DFT results

the aqueous cleavage of the Si-N bond of Si(NH2)3-NH2 (a cluster model of silicon nitride) by HF2⁻, no further explicit waters, etchant at 1 mol/L, associative path
functional: LC-ωPBE-D3(BJ)/SMD//B3LYP-D4
remark: this method missed its lab check; with so few waters the barrier may be far off; ωB97M-V's Si-N barriers are far below those from measured etch rates
Gibbs energy barrier at 25 °C (largest rise from the reactants or any minimum reached first): 70.3 kJ/mol
log10 of the Eyring rate per bond in s⁻¹ (25 °C, 1 mol/L of etchant): 0.5

reaction SiH<sub>2</sub>(SiH<sub>3</sub>)-SiH<sub>3</sub> + H2O (Si-Si cleavage, aqueous, Si cluster model), extra explicit H2O: 4, medium: pure water, mechanism: direct with no adduct, not the lowest path found
functional: LC-ωPBE-D3(BJ)/SMD//B3LYP-D4
remark: this method missed its lab check
Gibbs energy barrier at 25 °C (largest rise from the reactants or any minimum reached first): 138.3 kJ/mol